First-principles data

MnZr3O (space group Pm-3m) by HSE06 hybrid DFT => magnetic moment 0.64 μ_B/atom
W5MoNb4Ta2 (space group Cm) by r2SCAN meta-GGA => density of states within about 0.4 eV of the Fermi energy 0.743 states/eV per atom, max. Γ phonon freq. (computed cell) 270.4 1/cm, formation energy referenced to the P2/m phases of TaNb2Mo3 and TaNb2W3 0.002 meV/atom
YTiAl4 (space group F-43m) by HISS => density of states within about 0.2 eV of the Fermi energy 0.324 states/eV per atom, polycrystalline shear modulus in the Voigt-Reuss-Hill approximation 76.15 GPa, Young's modulus (Voigt–Reuss–Hill average) 183.4 GPa, C11 220.5 GPa, C12 44.82 GPa, C44 69.23 GPa
MnScAgCl6 (space group P312) by GGA-PBEsol => volume 22.7 Å³/atom
Rh3Ti (space group P63/mmc) by MS0 => density of states within about 0.2 eV of the Fermi energy 0.743 states/eV per atom
PtSrAs2 (space group P2/m) by PET-OMAD-S (machine-learned potential) => lowest zone-centre optic mode frequency (negative when imaginary) 79.83 1/cm
Al2AgMgSr (space group Imm2) by SevenNet-l3i5 (machine-learned potential) => compression modulus 47 GPa
PdMgO3 (space group P6322) by SevenNet-l3i5 (machine-learned potential) => C44 30.03 GPa, Poisson's ratio (Voigt–Reuss–Hill average) 0.306, aggregate compressional wave velocity VP 5.604 km/s, shear sound speed (polycrystalline) 2.961 km/s, elastic Debye temperature θD 435.8 K
Cd3ZnS2Te2 (space group Fmm2) by GGA-PBEsol => compression modulus 52 GPa
1T-platinum disulfide, sheared by +1.12% between the [1-100] and [0001] axes by GFN1-xTB (tight binding) (remark: doubtful: it relaxed to a cell whose proportions differ from the given one's by over 8%) => lowest zone-centre optic mode frequency (negative when imaginary) -322.1 1/cm
Al6N5P (space group P31m), +2.4% biaxial strain in the (0001) plane, other dimensions held by GGA-PBEsol => ΔE vs. the undeformed cell 16.96 meV/atom, direction-averaged in-plane stress σip (positive for tension) 9.302 GPa
WMo5H6 (space group P-62m) by GGA-PBEsol => volume 8.6 Å³/atom
Al2ZnSc3 (space group P4/mmm) by HSE06 hybrid DFT (remark: without LO-TO splitting) => highest phonon wavenumber at q = 0 (without LO–TO splitting) 286 1/cm
AuTa4SiC2 (space group P-6m2) by PET-MAD-S 1.6 (machine-learned potential) => compression modulus 210 GPa
Ti2HfC (space group Cmmm), with the lattice vectors of HfTi2O by GGA-PBEsol => density of states within about 0.2 eV of the Fermi energy 0.834 states/eV per atom, mean Fermi velocity ⟨vF⟩ 2.919 10⁵ m/s
MgScCu4 (space group F-43m), on the lattice of MgYCu4 by r2SCAN meta-GGA => electrical resistivity at 300 K 15.5 micro-ohm cm
SnCu2Cl6 (space group R3) by GGA-PBEsol => orientationally averaged effective hole mass (harmonic average) 3.039 m0
Ni2W (space group Immm) by r2SCAN meta-GGA => electron-phonon coupling constant λ 0.335, electron mean free path at room temperature 6.578 nm
SnCd4S5 (space group Imm2) by DFT-LDA (remark: doubtful: it includes the strain energy of another functional's geometry) => ΔHf -0.54 eV/atom
VNb3Ta4 (space group P4/mmm) by PET-OMat-S (machine-learned potential) => C44 11.92 GPa, Poisson's ratio (Voigt–Reuss–Hill average) 0.448, aggregate compressional wave velocity VP 4.055 km/s, shear sound speed (polycrystalline) 1.250 km/s, elastic Debye temperature θD 162.7 K
SnTiZr (space group P4/nmm) by PBEsol+DMFT => calculated band-gap energy 0.00 eV
AuMgF4 (space group P21/c) by GGA-PBEsol => volume 12.5 Å³/atom
ZnZr2N (space group Cmcm) by GGA-PBEsol => ΔHf -1.15 eV/atom
PtRu (space group P4/mmm) by r2SCAN+rVV10 => density of states within about 0.4 eV of the Fermi energy 1.280 states/eV per atom